Simulation summary

| Compound | Space group | Case | Functional | Remark | Result |
|---|---|---|---|---|---|
| a-InGaZnO4 obtained at a quenching rate of 270 K ps⁻¹ | - | O atom (bonded to 1 In, 2 Ga and 1 Zn at 1.90 to 2.27 Å), quenched sample no. 7, free of defects | LAK on r²SCAN geometries | such values missed their lab check; a learned potential made the glass; the sign means little, as η is near 1 | nuclear quadrupole coupling constant C_Q of ¹⁷O -1.99 MHz |
| pristine Mo(110) | - | reaction [C4H9S]* + MoOCl4 → Cl* + [C4H9S]MoOCl3* at a full inhibitor layer of butanethiol (bound by BuSH → C4H9S* + ½ H2; 5.9 per nm²), cell footprint 1.54 nm² | optB88-vdW//r²SCAN+rVV10 | not checked against measurements | final-state energy with products adsorbed, relative to reactants at infinite separation -1.58 eV; net reaction energy with reactants and products at infinite separation 0.91 eV |
| scission of chemisorbed CH2N into adsorbed HCN and adsorbed H on CsCl-type RuSi(110) with Ru/Si termination | - | - | optB88-vdW//rev-vdW-DF2 | the same calculation in rev-vdW-DF2 missed its lab check | forward barrier Ea,fwd, referenced to the adsorbed reactant 1.52 eV |
| Co substituting for Si at the coincidence interface of B20 CoSi(001) with Ti(0001) | - | one antisite atom per 1.15 nm², matched at 6:15 surface cells, rotated by 0°, Ti strained by 3.4% and -0.5% | r²SCAN | not checked against measurements; an idealized interface, with no sites tried inside the Ti; the partner has distorted; a lower structure may exist; the host has moments that may be an artifact; the interface was relaxed in a higher electronic state; the conductor would break within itself first | fracture-surface segregation energy of an antisite atom in CoSi, from a bulk substitutional site to the CoSi fracture surface, negative if bound -0.30 eV |
| a-Al2O3 (7.2 OH/nm²) | - | O atom (bonded to C, and to Al of the surface) of intact adsorbed tBuCOOH, 0.90 nm⁻² coverage | HSE06 ΔSCF on r²SCAN+rVV10 geometries | one small patch, and a learned potential made the glass; the surface is metastable, as it has a lower form | O 1s core-level binding energy (CLBE, from the surface's pre-adsorption vacuum level, aligned to one measured peak) 538.33 eV; O 1s BE shift from the substrate signal 2.34 eV |
| gas-phase reaction SnCl3(OH) → SnCl2(OH) + Cl | - | - | PBE0-D3(BJ) | - | Sn-Cl internuclear distance to the outgoing ligand in the undissociated reactant 2.300 Å; total Mayer-Wiberg bond order to the leaving ligand 0.83; relaxed stretching force constant of the bond being broken 242 N/m; q_Bader(leaving ligand) in the reactant -0.54 e; ΔE_elec for dissociation into unrelaxed fragments 361 kJ/mol |
| reaction cyclo[C(CHC)CH(O)CHCCCH]* → cyclo[C(CH)CH(O)CHCCCH]* + C* on Ru(10-11) | - | - | harmonic transition-state theory on r²SCAN+rVV10//rev-vdW-DF2 | the same calculation in rev-vdW-DF2 missed its lab check on barriers | log10 of the rate constant of the forward reaction in s⁻¹ at 200 °C 2.5; log10 of the rate constant of the forward reaction in s⁻¹ at 300 °C 4.4; log10 of the rate constant of the forward reaction in s⁻¹ at 400 °C 5.7; log10 of the reverse rate constant in s⁻¹ at 300 °C, per site at unit coverages -0.4 |
| bare C54-phase TiSi2(001) | - | reaction HfCl4 → HfCl3* + Cl* at a full inhibitor layer of (dimethylamino)trimethylsilane (bound by SiMe3(NMe2) → SiC3H9* + C2H6N*; 1.3 per nm²), supercell area 1.57 nm², p_gas = 10 Pa | transition-state theory on rev-vdW-DF2//r²SCAN+rVV10 | not checked against measurements; from a constrained structure, not a true saddle; the inhibitors move aside, over an unknown barrier; the slab has a lower form; the top may be a constrained point on the way into the layer; with estimated vibrations | log10 of the site-normalized net reaction rate in s⁻¹ at 150 °C, with competing channels neglected 2.0; log10 of the site-normalized net reaction rate in s⁻¹ at 250 °C, with competing channels neglected 1.5; log10 of the site-normalized net reaction rate in s⁻¹ at 350 °C, with competing channels neglected 1.3 |
| one adsorbed Co atom on an Ir(111) substrate | - | - | GGA-PBEsol | the same calculation in r2SCAN+rVV10 missed its lab check on barriers | Ea for hopping along the fast-diffusion direction 0.291 eV |
| non-resonant production of the fragment ion pair B⁻ + AsH3⁺ by electron impact on gaseous B(AsH3) | - | - | PBE0-D3(BJ)//ωB97X-D3(BJ) | not checked against measurements | thermodynamic energy threshold E_thr at 0 K 9.70 eV |
| Si(100)-(2×1), with one NH2 and one H on each dimer, and every NH2 on the same side of the row | - | Cl atom (bonded to B; one of 3 alike) of intact adsorbed BCl3, coverage 0.85 per nm² | r²SCAN ΔSCF on r²SCAN+rVV10 geometries | its lab check passed, but had no case like this | Cl 2p3/2 core-level binding energy (CLBE, from the surface's pre-adsorption vacuum level, aligned to one measured peak) 203.46 eV |
| freestanding ZrO2 membrane with (-111) faces and 5 cation layers, derived from the monoclinic P21/c polymorph | - | after adsorption of 4 HF per 44 Å² on each of the two surfaces | r²SCAN+rVV10 | not checked against measurements | mean d(M–O_3c) at the surface 2.09 Å; mean net Bader charge of surface O coordinated to 3 metal atoms -1.29 e; mean d(M–O_4c) at the surface 2.22 Å; mean net Bader charge of surface O coordinated to 4 metal atoms -1.35 e; mean d(M–H2O) for surface H2O bonded to 1 cation 2.34 Å; mean Bader charge qB of surface H2O ligands bound to 1 metal centre 0.04 e |
| gadolinium-doped ZrO2 in the polar Pca2_1 phase, Gd on 6.25% of cation sites with compensating V_O on 1.56% of O sites | - | film orientation (001), +2% biaxial strain, single quasi-random Zr30Gd2O63 supercell, lowest unconstrained path located for switching 32 formula units | LDA | not checked against measurements; the path passes a structure below both polar states | ferroelectric switching barrier 13.3 meV per formula unit |
| amorphous SiO2 with 4.1 OH per nm² | - | reaction O-H* + MoO2Cl2 → O-MoO2Cl* + HCl at a full inhibitor layer of butyl(dimethylamino)dimethylsilane (bound by SiMe2(nBu)(NMe2) + H* → SiC6H15* + C2H7N; 2.1 per nm²), less one molecule per cell,, 1.45 nm² cell, gas at 10 Pa | transition-state theory on optB88-vdW//r²SCAN+rVV10 | not checked against measurements; one patch of a glass that a learned potential made; the slab has a lower form; with estimated vibrations | Arrhenius activation energy referenced to the adsorbed state at 400 °C 0.61 eV; log10 of the surface reaction rate constant relative to the adsorbed state, k in s⁻¹, T = 400 °C 7.3; log10 of the backward rate constant (s⁻¹) at 400 °C 8.9; Arrhenius activation energy of the gaseous product's desorption step, 400 °C 0.41 eV; log10 of the desorption rate constant of the gaseous product in s⁻¹ at 400 °C 12.5; log10 of the reaction probability at 400 °C -4.7 |
| NiAl | Pm-3m | Pt on Ni's site | r²SCAN | not checked against measurements | solution energy of Pt relative to bulk Pt and bulk Ni -0.57 eV |
| HfCp(NMe2)3 adsorbed on bare Rh(111) | - | coverage 1.01 per nm², intact | rev-vdW-DF2 | the same calculation in r2SCAN+rVV10 missed its lab check | electronic adsorption energy ΔE_ads, exothermic negative -2.80 eV |